reaction of [Cu(C3H4N2)2(H2O)3]²⁺ with C3H4N2 in water to give [Cu(C3H4N2)3(H2O)2]²⁺ and H2O, ligand, in any protonation state: imidazole
functional: ωB97M-V/SMD//B3LYP-D4 with 12 explicit outer waters
remark: this method missed its lab check; the method's mean absolute error on like measurements is 2.5 log units
log K for binding at 25 °C: 4.3
standard reaction free energy ΔG° at 25 °C: -24.6 kJ mol⁻¹

reaction [Sn(C2H4NO2)(H2O)2]⁺ + C2H4NO2⁻ ⇌ [Sn(C2H4NO2)2] + 2 H2O in aqueous solution, ligand, in any protonation state: glycinate
functional: DLPNO-CCSD(T)/CBS//B3LYP-D4 plus ωB97M-V/SMD solvation with no outer waters
remark: the same calculation in ωB97M-V/SMD missed its lab check; the method's mean absolute error on like measurements is 9.5 log units
log K for binding at 25 °C: 14.9

[Au(C2O4)(H2O)2]^+ + C2O4^2- = [Au(C2O4)2]^- + 2 H2O (aqueous), ligand, in any protonation state: oxalate
functional: ωB97M-V/C-PCM//B3LYP-D4 with no outer waters
remark: the same calculation in ωB97M-V/SMD missed its lab check
log K for binding at 25 °C: 42.2

[Bi(C6H4O2)(H2O)3]^+ + C6H4O2^2- = [Bi(C6H4O2)2]^- + 3 H2O (aqueous), ligand, in any protonation state: catecholate
functional: ωB97M-V/SMD//B3LYP-D4 with no outer waters
remark: this method missed its lab check; the method's mean absolute error on like measurements is 9.3 log units
log K for binding at 25 °C: 31.5
standard reaction free energy ΔG° at 25 °C: -180.0 kJ mol⁻¹

substitution of C6H8N3O2⁻ for H2O in aqueous [Ce(H2O)8]³⁺ to form [Ce(C6H8N3O2)(H2O)7]²⁺, ligand, in any protonation state: L-histidinate
functional: LC-ωPBE-D3(BJ)/SMD//B3LYP-D4 with no outer waters
remark: the same calculation in ωB97M-V/SMD missed its lab check; the method's mean absolute error on like measurements is 10.4 log units
log K for binding at 25 °C: 10.5

conversion of [Cu(H2O)6]²⁺ to [Cu(C6H15NO3)(H2O)]²⁺ in water with uptake of one C6H15NO3 and loss of 5 H2O, ligand, in any protonation state: triethanolamine
functional: r2SCAN-D4/SMD//B3LYP-D4 with no outer waters
remark: the same calculation in ωB97M-V/SMD missed its lab check; the method's mean absolute error on like measurements is 10.1 log units; a structure keeps a stray imaginary mode
log K for binding at 25 °C: 15.0

reaction of [Co(H2O)6]²⁺ with C7H4O3²⁻ in water to give [Co(C7H4O3)(H2O)4] and 2 H2O, ligand, in any protonation state: salicylate
functional: PBE0-D3(BJ)/SMD//B3LYP-D4 with no outer waters
remark: the same calculation in ωB97M-V/SMD missed its lab check; the method's mean absolute error on like measurements is 10.0 log units
log K for binding at 25 °C: 19.2

C3H4N2 binding to [Ir(H2O)6]³⁺ in water (giving [Ir(C3H4N2)(H2O)5]³⁺ + H2O), ligand, in any protonation state: pyrazole
functional: ωB97M-V/SMD//B3LYP-D4 with 12 explicit outer waters
remark: this method missed its lab check; the method's mean absolute error on like measurements is 2.5 log units
log K for binding at 25 °C: 10.1
standard reaction free energy ΔG° at 25 °C: -57.4 kJ mol⁻¹

the aqueous equilibrium [Y(H2O)8]³⁺ + Br⁻ ⇌ [YBr(H2O)7]²⁺ + H2O
functional: ωB97M-V/SMD//B3LYP-D4 with 12 explicit outer waters plus a DLPNO-CCSD(T) correction found without them
remark: the same calculation in ωB97M-V/SMD missed its lab check; the method's mean absolute error on like measurements is 2.3 log units; a species may have a lower form
log K for binding at 25 °C: -1.1

[Ca(H2O)9]²⁺(aq) + C2H4O7P2⁴⁻(aq) ⇌ [Ca(C2H4O7P2)(H2O)5]²⁻(aq) + 4 H2O, ligand, in any protonation state: 1-hydroxyethane-1,1-diphosphonate
functional: PBE0-D3(BJ)/SMD//B3LYP-D4 with no outer waters
remark: the same calculation in ωB97M-V/SMD missed its lab check; the method's mean absolute error on like measurements is 10.0 log units
log K for binding at 25 °C: 27.6

the aqueous equilibrium [Sr(H2O)9]²⁺ + C10H12N2O8⁴⁻ ⇌ [Sr(C10H12N2O8)(H2O)3]²⁻ + 6 H2O, ligand, in any protonation state: ethylenediaminetetraacetate
functional: PBE0-D3(BJ)/SMD//B3LYP-D4 with 12 explicit outer waters
remark: the same calculation in ωB97M-V/SMD missed its lab check; the method's mean absolute error on like measurements is 3.3 log units
log K for binding at 25 °C: 22.7

aqueous ligand substitution ([Ag(C3H4N2)(OH)] + C3H3N2⁻ = [Ag(C3H3N2)2]⁻ + H2O), ligand, in any protonation state: imidazole
functional: r2SCAN-D4/SMD//B3LYP-D4 with no outer waters
remark: the same calculation in ωB97M-V/SMD missed its lab check; the method's mean absolute error on like measurements is 10.1 log units
log K for binding at 25 °C: 8.7

formation of [PdI(H2O)3]⁺ from [Pd(H2O)4]²⁺ and I⁻ in water with loss of H2O
functional: PBE0-D3(BJ)/SMD//B3LYP-D4 with no outer waters
remark: the same calculation in ωB97M-V/SMD missed its lab check; the method's mean absolute error on like measurements is 10.0 log units
log K for binding at 25 °C: 16.3

formation of [MnBr(H2O)5]⁺ from [Mn(H2O)6]²⁺ and Br⁻ in water with loss of H2O
functional: r2SCAN-D4/SMD//B3LYP-D4 with 12 explicit outer waters
remark: the same calculation in ωB97M-V/SMD missed its lab check; the method's mean absolute error on like measurements is 2.9 log units
log K for binding at 25 °C: -0.1

the aqueous equilibrium [Ga(C6H4O2)2(H2O)]⁻ + C6H4O2²⁻ ⇌ [Ga(C6H4O2)3]³⁻ + H2O, ligand, in any protonation state: catecholate
functional: ωB97M-V/C-PCM//B3LYP-D4 with no outer waters
remark: the same calculation in ωB97M-V/SMD missed its lab check
log K for binding at 25 °C: 24.2

conversion of [Zn(H2O)6]²⁺ to [Zn(C4H13N3)(H2O)3]²⁺ in water with uptake of one C4H13N3 and loss of 3 H2O, ligand, in any protonation state: diethylenetriamine
functional: ωB97M-V/SMD//B3LYP-D4 with no outer waters
remark: this method missed its lab check; the method's mean absolute error on like measurements is 9.3 log units
log K for binding at 25 °C: 17.6
standard reaction free energy ΔG° at 25 °C: -100.7 kJ mol⁻¹

formation of the neutral aqueous complex [CuI2(H2O)3] from [CuI(H2O)4]⁺ and I⁻ with release of H2O
functional: r2SCAN-D4/SMD//B3LYP-D4 with no outer waters
remark: the same calculation in ωB97M-V/SMD missed its lab check; the method's mean absolute error on like measurements is 10.1 log units
log K for binding at 25 °C: 6.8

complexation equilibrium [VO(H2O)5]²⁺(aq) + C6H5O7³⁻(aq) ⇌ [VO(C6H5O7)(H2O)2]⁻(aq) + 3 H2O, ligand, in any protonation state: citrate
functional: LC-ωPBE-D3(BJ)/SMD//B3LYP-D4 with no outer waters
remark: the same calculation in ωB97M-V/SMD missed its lab check; the method's mean absolute error on like measurements is 10.4 log units
log K for binding at 25 °C: 31.3

the aqueous equilibrium [Hg(C2O4)(H2O)3] + C2O4²⁻ ⇌ [Hg(C2O4)2(H2O)2]²⁻ + H2O, ligand, in any protonation state: oxalate
functional: LC-ωPBE-D3(BJ)/SMD//B3LYP-D4 with no outer waters
remark: the same calculation in ωB97M-V/SMD missed its lab check; the method's mean absolute error on like measurements is 10.4 log units
log K for binding at 25 °C: 8.4

reaction of [Fe(C3H4N2)(H2O)5]²⁺ with C3H4N2 in water to give [Fe(C3H4N2)2(H2O)4]²⁺ and H2O, ligand, in any protonation state: pyrazole
functional: r2SCAN-D4/SMD//B3LYP-D4 with no outer waters
remark: the same calculation in ωB97M-V/SMD missed its lab check; the method's mean absolute error on like measurements is 10.1 log units
log K for binding at 25 °C: -0.3

formation of the neutral aqueous complex [GeCl2(H2O)] from [GeCl(H2O)2]⁺ and Cl⁻ with release of H2O
functional: r2SCAN-D4/SMD//B3LYP-D4 with 12 explicit outer waters
remark: the same calculation in ωB97M-V/SMD missed its lab check; the method's mean absolute error on like measurements is 2.9 log units
log K for binding at 25 °C: -1.4

the aqueous equilibrium [Pt(C2H4NO2)(H2O)2]⁺ + C2H4NO2⁻ ⇌ [Pt(C2H4NO2)2] + 2 H2O, ligand, in any protonation state: glycinate
functional: PBE0-D3(BJ)/SMD//B3LYP-D4 with 12 explicit outer waters
remark: the same calculation in ωB97M-V/SMD missed its lab check; the method's mean absolute error on like measurements is 3.3 log units
log K for binding at 25 °C: 15.0

aqueous complexation reaction [Mo(H2O)6]³⁺ + HPO4²⁻ = [Mo(HPO4)(H2O)5]⁺ + H2O, ligand, in any protonation state: phosphate
functional: ωB97M-V/SMD//B3LYP-D4 with no outer waters
remark: this method missed its lab check; the method's mean absolute error on like measurements is 9.3 log units
log K for binding at 25 °C: 23.4
standard reaction free energy ΔG° at 25 °C: -133.6 kJ mol⁻¹

reaction of [VO(H2O)5]²⁺ with NH2OH in water to give [VO(NH2OH)(H2O)4]²⁺ and H2O, ligand, in any protonation state: hydroxylamine
functional: LC-ωPBE-D3(BJ)/SMD//B3LYP-D4 with no outer waters
remark: the same calculation in ωB97M-V/SMD missed its lab check; the method's mean absolute error on like measurements is 10.4 log units
log K for binding at 25 °C: 6.0